Calculated properties

double perovskite barium manganese tungstate (Fm-3m, #225), (111) slab, top layer a half-occupied layer of Mn, then BaO3, from the bulk band edges
functional: HSE06
ionization potential: 4.10 eV

monoclinic C8H8CoN4O2S2 (P21/c, #14), (010) slab, top layer H, then H and C, from the bulk band edges
functional: r2SCAN+rVV10
ionization potential: 4.96 eV

orthorhombic Sr2SnS5 (P21212, #18), (041) slab, top layer S (out of SnS5), then Sr4S3, 2 S, SnS4 (out of SnS5) and Sn, from the bulk band edges
functional: HSE06
ionization potential: 5.79 eV

calcium titanate-type magnesium aluminate, (001) slab, top layer MgO, then O, from the bulk band edges
functional: HSE06
ionization potential: 7.44 eV

cubic LaInF6 (Fm-3m, #225), (100) slab, top layer F, then LaInF4, from the bulk band edges
functional: HSE06
ionization potential: 11.34 eV

orthorhombic cesium tetrachloroferrate(III) (Pnma, #62), (100) slab, top layer Cl, then Cs, from the bulk band edges
functional: r2SCAN+U+rVV10
ionization potential: 7.09 eV

HIO3 (P212121), (101) surface, ending in O over O, from the bulk band edges
functional: r2SCAN+rVV10
ionization potential: 7.58 eV

monoclinic SrNi(CN)4·5H2O (C2/m, #12), (11-2) slab, top layer SrN2H2, then C2N2H3O2, from the bulk band edges
functional: r2SCAN+rVV10
ionization potential: 6.25 eV